Simulation summary

With r2SCAN meta-GGA, we obtain for W diffusion along the Σ19 (116)[1-10] symmetric tilt grain boundary in bcc Mo (remark: this method missed its lab check) a segregation energy referenced to the solute's lowest-energy site in bulk Mo (negative values favor segregation) of 0.00 eV.
Calculations on Ti diffusion along the coincident-site Mo(110)/Si3N4(0001) heterointerface (β-Si3N4) (matched at 15:2 surface cells, rotated by 19.5°, Si3N4 strained by 3.6% and 1.5%) with r2SCAN meta-GGA (remark: this method missed its lab check; an idealized interface) yield a segregation energy referenced to the solute's lowest-energy site in bulk Mo (negative values favor segregation) of -0.66 eV.
With DFT (PBEsol), we obtain for N diffusion along the coincidence interface of Mo(110) with TiN(001) (matched at 12:10 surface cells, rotated by 26.2°, TiN strained by -1.9% and -4.1%) (remark: the same calculation in r2SCAN missed its lab check; an idealized interface) a segregation energy referenced to the solute's lowest-energy site in bulk Mo (negative values favor segregation) of -2.28 eV.